Computed values

perovskite cell of 4 SrTiO3 units with 1 of its strontium atoms replaced by barium, (001) film clamped to the lattice of SrRuO3, space group Pm by r²SCAN+rVV10 (remark: not checked against measurements; for one orientation of the dopants) -> average bond length at the Ba sites 2.793 Å, shortest Ba bond length 2.751 Å, Ba effective coordination number 11.9, maximum deviation of barium from its ideal crystallographic position 0.05 Å, average bond length at the Sr sites 2.761 Å, shortest Sr bond length 2.691 Å
perovskite cell of 8 BaTiO3 units with 7 of its titanium atoms replaced by hafnium, one quasi-random cell, stress-free, space group Pm-3m by r²SCAN+rVV10 (remark: not checked against measurements) -> average bond length at the Ba sites 2.929 Å, shortest Ba bond length 2.904 Å, Ba effective coordination number 12.0, maximum deviation of barium from its ideal crystallographic position 0.03 Å, average bond length at the Hf sites 2.079 Å, shortest Hf bond length 2.065 Å
perovskite BaTiO3 with 2 Ga substituting for Ti and 1 O vacancy per 8 formula units, most stable of the configurations tested, unstressed P4mm structure by r²SCAN+rVV10 (remark: not checked against measurements) -> average bond length at the Ba sites 2.823 Å, shortest Ba bond length 2.759 Å, Ba effective coordination number 11.4, maximum deviation of barium from its ideal crystallographic position 0.08 Å, average bond length at the Ti sites 1.960 Å, shortest Ti bond length 1.828 Å
perovskite cell of 8 SrZrO3 units with 6 of its strontium atoms replaced by barium, single stress-free SQS cell, P21/m by r²SCAN+rVV10 (remark: not checked against measurements; its symmetry isn't settled) -> average bond length at the Ba sites 2.917 Å, shortest Ba bond length 2.754 Å, Ba effective coordination number 11.0, maximum deviation of barium from its ideal crystallographic position 0.03 Å, average bond length at the Sr sites 2.850 Å, shortest Sr bond length 2.681 Å
perovskite-phase BaTiO3 with 1 scandium and 1 tantalum co-substituted for titanium in every 8 formula units, stress-free Cm structure, most stable atomic arrangement found by r²SCAN+rVV10 (remark: not checked against measurements) -> average bond length at the Ba sites 2.850 Å, shortest Ba bond length 2.767 Å, Ba effective coordination number 11.9, maximum deviation of barium from its ideal crystallographic position 0.13 Å, average bond length at the Ti sites 1.945 Å, shortest Ti bond length 1.825 Å
perovskite modification of BaTiO3, biaxially strained (001) film, ε = -2%, space group P4mm by r²SCAN+rVV10 (remark: not checked against measurements) -> average bond length at the Ba sites 2.818 Å, shortest Ba bond length 2.781 Å, Ba effective coordination number 11.8, maximum deviation of barium from its ideal crystallographic position 0.12 Å, average bond length at the Ti sites 1.943 Å, shortest Ti bond length 1.825 Å
RP-phase Ba4Zr3O10, unstressed I4/mmm structure by r²SCAN+rVV10 (remark: not checked against measurements) -> average bond length at the Ba sites 2.914 Å, shortest Ba bond length 2.627 Å, Ba effective coordination number 10.3, maximum deviation of barium from its ideal crystallographic position 0.06 Å, average bond length at the Zr sites 2.099 Å, shortest Zr bond length 2.089 Å
TiO2:Ba (rutile, 1 Ba_Ti + 1 V_O in 12 f.u.), space group P1, fully optimized lattice, most stable atomic arrangement found by r²SCAN+rVV10 (remark: not checked against measurements; the rutile cell is probably only metastable; the rutile cell is partly reconstructed; the rutile cell can't hold a distortion that may lower it) -> average bond length at the Ba sites 2.550 Å, shortest Ba bond length 2.425 Å, Ba effective coordination number 6.2, maximum deviation of barium from its ideal crystallographic position 1.33 Å, average bond length at the Ti sites 1.926 Å, shortest Ti bond length 1.700 Å
perovskite cell of 8 BaTiO3 units with 7 of its titanium atoms replaced by tin, one quasi-random cell, stress-free, space group Pm-3m by r²SCAN+rVV10 (remark: not checked against measurements) -> average bond length at the Ba sites 2.902 Å, shortest Ba bond length 2.883 Å, Ba effective coordination number 12.0, maximum deviation of barium from its ideal crystallographic position 0.02 Å, average bond length at the Sn sites 2.059 Å, shortest Sn bond length 2.048 Å
perovskite modification of BaZrO3, unstressed I4/mcm structure by r²SCAN+rVV10 (remark: not checked against measurements) -> average bond length at the Ba sites 2.960 Å, Ba effective coordination number 11.9, average bond length at the Zr sites 2.098 Å, Zr effective coordination number 6
perovskite modification of BaSnO3, biaxially strained (111) film, ε = -2%, space group R-3m by r²SCAN+rVV10 (remark: not checked against measurements) -> average bond length at the Ba sites 2.886 Å, shortest Ba bond length 2.856 Å, Ba effective coordination number 12.0, maximum deviation of barium from its ideal crystallographic position 0.00 Å, average bond length at the Sn sites 2.042 Å, shortest Sn bond length 2.042 Å
perovskite cell of 4 SrTiO3 units with 1 of its strontium atoms replaced by barium, (001) film at -3% biaxial strain, space group Cmm2 by r²SCAN+rVV10 (remark: not checked against measurements; for one orientation of the dopants) -> average bond length at the Ba sites 2.758 Å, shortest Ba bond length 2.669 Å, Ba effective coordination number 11.4, maximum deviation of barium from its ideal crystallographic position 0.11 Å, average bond length at the Sr sites 2.717 Å, shortest Sr bond length 2.558 Å